Calculated properties

Within DFT-r2SCAN, Au6CaZn6 [No. 71] is found to have a unscreened plasma energy of free electrons of 5.89 eV, a least unscreened plasma energy over polarisations of 5.50 eV, a lowest plasmon of 11.03 eV, a plasmonic quality −ε1/ε2 at 633 nm of 1.1, a sunlight absorbed by an opaque piece of 22 % and a daylight through a 10 nm film of 24 %. Within DFT-r2SCAN, Ag8Zn [No. 139] is found to have a unscreened plasma energy of free electrons of 8.39 eV, a least unscreened plasma energy over polarisations of 8.19 eV, a plasmonic quality −ε1/ε2 at 633 nm of 10, a sunlight absorbed by an opaque piece of 7 %, a daylight through a 10 nm film of 53 % and a width of hyperbolic range of 0.00 eV. Within DFT-r2SCAN, Mn3Ni2 [P4/mmm] is found to have a unscreened plasma energy of free electrons of 4.49 eV, a least unscreened plasma energy over polarisations of 3.95 eV, a lowest plasmon of 14.52 eV, a plasmonic quality −ε1/ε2 at 633 nm of 0.16, a sunlight absorbed by an opaque piece of 42 % and a daylight through a 10 nm film of 34 %. Within DFT-r2SCAN, Ca2PdSn6 [No. 38] is found to have a unscreened plasma energy of free electrons of 4.74 eV, a least unscreened plasma energy over polarisations of 2.30 eV, a lowest plasmon of 12.96 eV, a plasmonic quality −ε1/ε2 at 633 nm of 0.21, a sunlight absorbed by an opaque piece of 35 % and a daylight through a 10 nm film of 25 %. Within DFT-r2SCAN, IrMg8Ni2 [No. 12] is found to have a unscreened plasma energy of free electrons of 4.60 eV, a least unscreened plasma energy over polarisations of 4.07 eV, a lowest plasmon of 12.88 eV, a plasmonic quality −ε1/ε2 at 633 nm of 0.34, a sunlight absorbed by an opaque piece of 34 % and a daylight through a 10 nm film of 24 %. Within DFT-r2SCAN, Ca3P4Pd4 [No. 47] is found to have a unscreened plasma energy of free electrons of 3.14 eV, a least unscreened plasma energy over polarisations of 2.85 eV, a lowest plasmon of 15.76 eV, a plasmonic quality −ε1/ε2 at 633 nm of 0.04, a sunlight absorbed by an opaque piece of 54 % and a daylight through a 10 nm film of 47 %. Co9NbV2 [No. 123] was studied in DFT-r2SCAN, where its unscreened plasma energy of free electrons equals 3.68 eV, its least unscreened plasma energy over polarisations equals 2.78 eV, its lowest plasmon equals 11.68 eV, its sunlight absorbed by an opaque piece equals 35 %, its daylight through a 10 nm film equals 9 % and its width of hyperbolic range equals 0.00 eV. NiRh2 [No. 71] was studied in DFT-r2SCAN, where its unscreened plasma energy of free electrons equals 5.69 eV, its least unscreened plasma energy over polarisations equals 4.80 eV, its lowest plasmon equals 8.65 eV, its plasmonic quality −ε1/ε2 at 633 nm equals 0.86, its sunlight absorbed by an opaque piece equals 22 % and its daylight through a 10 nm film equals 12 %. LiSmSn2 [Cmcm] was studied in DFT-r2SCAN, where its unscreened plasma energy of free electrons equals 3.38 eV, its least unscreened plasma energy over polarisations equals 1.95 eV, its lowest plasmon equals 13.45 eV, its sunlight absorbed by an opaque piece equals 44 %, its daylight through a 10 nm film equals 26 % and its width of hyperbolic range equals 0.00 eV. Within DFT-r2SCAN, GaMgPd2 [No. 63] is found to have a unscreened plasma energy of free electrons of 7.13 eV, a least unscreened plasma energy over polarisations of 6.90 eV, a lowest plasmon of 12.57 eV, a plasmonic quality −ε1/ε2 at 633 nm of 1.7, a sunlight absorbed by an opaque piece of 26 % and a daylight through a 10 nm film of 56 %. AlSe3Y4 [No. 65] was studied in r2SCAN+rVV10, where its unscreened plasma energy of free electrons equals 3.57 eV, its least unscreened plasma energy over polarisations equals 3.32 eV, its lowest plasmon equals 12.17 eV, its plasmonic quality −ε1/ε2 at 633 nm equals 0.01, its sunlight absorbed by an opaque piece equals 54 % and its daylight through a 10 nm film equals 46 %. Within DFT-r2SCAN, Hf6IrRu5 [No. 71] is found to have a unscreened plasma energy of free electrons of 4.06 eV, a least unscreened plasma energy over polarisations of 3.87 eV, a lowest plasmon of 15.61 eV, a sunlight absorbed by an opaque piece of 47 %, a daylight through a 10 nm film of 25 % and a width of hyperbolic range of 0.00 eV. Within r2SCAN+rVV10, SeTe3 [No. 12] is found to have a unscreened plasma energy of free electrons of 9.09 eV, a least unscreened plasma energy over polarisations of 6.14 eV, a lowest plasmon of 5.86 eV, a plasmonic quality −ε1/ε2 at 633 nm of 3.0, a sunlight absorbed by an opaque piece of 10 % and a daylight through a 10 nm film of 21 %. Sr3Mg3Sn8 [Immm] was studied in DFT-r2SCAN, where its unscreened plasma energy of free electrons equals 4.37 eV, its least unscreened plasma energy over polarisations equals 3.53 eV, its lowest plasmon equals 12.30 eV, its plasmonic quality −ε1/ε2 at 633 nm equals 0.09, its sunlight absorbed by an opaque piece equals 35 % and its daylight through a 10 nm film equals 24 %. Sb2Ti6Zn [No. 189] was studied in DFT-r2SCAN, where its unscreened plasma energy of free electrons equals 2.30 eV, its least unscreened plasma energy over polarisations equals 1.37 eV, its lowest plasmon equals 16.97 eV, its plasmonic quality −ε1/ε2 at 633 nm equals 0.08, its sunlight absorbed by an opaque piece equals 45 % and its daylight through a 10 nm film equals 26 %. Within DFT-r2SCAN, Ag5PdSr6 [No. 65] is found to have a unscreened plasma energy of free electrons of 5.12 eV, a least unscreened plasma energy over polarisations of 5.02 eV, a lowest plasmon of 7.47 eV, a plasmonic quality −ε1/ε2 at 633 nm of 0.00, a sunlight absorbed by an opaque piece of 41 % and a daylight through a 10 nm film of 37 %. Within DFT-r2SCAN, Ga3RuSc4 [No. 123] is found to have a unscreened plasma energy of free electrons of 3.39 eV, a least unscreened plasma energy over polarisations of 3.04 eV, a lowest plasmon of 14.11 eV, a sunlight absorbed by an opaque piece of 44 %, a daylight through a 10 nm film of 18 % and a width of hyperbolic range of 0.00 eV. Ir2Ta [No. 12] was studied in DFT-r2SCAN, where its unscreened plasma energy of free electrons equals 3.79 eV, its least unscreened plasma energy over polarisations equals 3.02 eV, its lowest plasmon equals 14.44 eV, its sunlight absorbed by an opaque piece equals 43 %, its daylight through a 10 nm film equals 14 % and its width of hyperbolic range equals 0.00 eV. AgCuLa2 [No. 26] was studied in DFT-r2SCAN, where its unscreened plasma energy of free electrons equals 2.36 eV, its least unscreened plasma energy over polarisations equals 2.05 eV, its lowest plasmon equals 10.92 eV, its plasmonic quality −ε1/ε2 at 633 nm equals 0.69, its sunlight absorbed by an opaque piece equals 37 % and its daylight through a 10 nm film equals 36 %. Within DFT-r2SCAN, RhRu5Y6 [No. 71] is found to have a unscreened plasma energy of free electrons of 5.85 eV, a least unscreened plasma energy over polarisations of 5.44 eV, a lowest plasmon of 11.58 eV, a plasmonic quality −ε1/ε2 at 633 nm of 0.20, a sunlight absorbed by an opaque piece of 40 % and a daylight through a 10 nm film of 40 %. MgPd4TiZn2 [No. 123] was studied in DFT-r2SCAN, where its unscreened plasma energy of free electrons equals 4.91 eV, its least unscreened plasma energy over polarisations equals 3.67 eV, its sunlight absorbed by an opaque piece equals 41 %, its daylight through a 10 nm film equals 22 %, its width of hyperbolic range equals 0.00 eV and its mean interband ε2 from 800 to 2500 nm equals 25. As2MgZr [No. 166] was studied in DFT-r2SCAN, where its unscreened plasma energy of free electrons equals 2.64 eV, its least unscreened plasma energy over polarisations equals 2.38 eV, its lowest plasmon equals 0.60 eV, its width of clear window above plasmon equals 0.19 eV, its plasmonic quality −ε1/ε2 at 633 nm equals 0.13 and its sunlight absorbed by an opaque piece equals 56 %. Within DFT-r2SCAN, Ag4GaSn [No. 74] is found to have a unscreened plasma energy of free electrons of 5.45 eV, a least unscreened plasma energy over polarisations of 4.55 eV, a lowest plasmon of 10.44 eV, a plasmonic quality −ε1/ε2 at 633 nm of 0.52, a sunlight absorbed by an opaque piece of 27 % and a daylight through a 10 nm film of 21 %. Within DFT-r2SCAN, YScAu6 [C2/m] is found to have a unscreened plasma energy of free electrons of 5.46 eV, a least unscreened plasma energy over polarisations of 4.94 eV, a lowest plasmon of 11.41 eV, a plasmonic quality −ε1/ε2 at 633 nm of 0.34, a sunlight absorbed by an opaque piece of 36 % and a daylight through a 10 nm film of 38 %.